Calculated properties

According to r²SCAN, tetragonal CaIn<sub>4</sub>Sn<sub>4</sub> (I4/mmm) has a cell volume per atom of 27.1 Å³/atom.
At the r²SCAN level, tetragonal Rb<sub>2</sub>Li<sub>2</sub>HgCdS<sub>4</sub> (P-4m2) (carriers: holes, per-atom: 0.1) shows a superconducting T<sub>c</sub> at 0.1 holes/atom (r2SCAN) of 0.0 K, a r2SCAN-based critical temperature for superconductivity in anisotropic theory under p-type doping of 0.1 holes per atom of 0.0 K, a r2SCAN electron-phonon coupling constant λ at a doping of 0.1 holes per atom of 0.26 and an Allen–Dynes log-average phonon frequency (0.1 holes/atom, r2SCAN) of 10.6 meV.
According to r²SCAN, monoclinic CaBeSiO<sub>4</sub> (Cc) has a rigidity modulus of 71 GPa and a modulus of elasticity in tension of 174 GPa.
According to r2SCAN+rVV10, tetragonal BaPbW<sub>2</sub>O<sub>8</sub> (I-4) has a K<sub>0</sub> of 73 GPa.
According to r²SCAN, Ca2HfO4 (Pbam) (temperature: 300) has a largest principal value of the r2SCAN BTE lattice thermal conductivity tensor at 300 K of 14.85 W/m·K, a κ<sub>L</sub> (avg., isotopically pure, 300 K, r2SCAN-BTE) of 9.26 W/m·K, a four-phonon scattering fraction for heat-carrying modes at 300 K from the Boltzmann transport equation with r2SCAN of 5.5 %, a MFP below which phonons contribute 50% of κ<sub>lat</sub> at 300 K (r²SCAN, BTE) of 25.9 nm, a lattice thermal conductivity along the a axis at 300 K from the Boltzmann transport equation with r2SCAN of 6.67 W/m·K and a component of the lattice thermal conductivity tensor along b at 300 K (DFT-r2SCAN, BTE) of 6.03 W/m·K.
According to r²SCAN, a (10-11)-oriented rhombohedral TaBe<sub>3</sub> surface (R-3m) has a specific surface energy of 2.99 J/m^2.
According to r²SCAN, the (101) surface of BaHfTe3 (Pnma) has an ionisation energy of 4.77 eV.
At the r²SCAN level, tetragonal Li<sub>12</sub>Ca<sub>2</sub>La<sub>2</sub>Te<sub>3</sub> (P4/nmm) shows a cell volume per atom of 26.2 Å³/atom.